{"formula": "Fe₁₄GaSi", "sg": "P4/mmm", "xc": "r2SCAN meta-GGA", "largest atomic moment [μB]": 2.95, "magnetisation [T]": 2.25, "size of the spin polarisation at Fermi level [%]": 37, "lead of parallel spins over the best other order [meV per magnetic atom]": 49}